DFT results

near-interface Mg_Ga in an a-SiO2/a-InGaZnO4 stack (depth in a-InGaZnO4 = 2.7 Å, relative to interface 1) was studied in r2SCAN (remark: one site in one model; a metastable level in HSE06; the glass itself may hold the carrier; the same calculation in HSE06 missed its lab check), where its transition level above valence band of amorphous InGaZnO4 (0/-1) equals 0.26 eV.